Calculated properties

| Formula | Symmetry | Case | Theory | Lowest zone-center optical phonon frequency (negative if imaginary) [cm^-1] |
|---|---|---|---|---|
| InAgPdCo | Pmmm | applied [001]–[010] shear of +4.5% | HISS | 99.78 |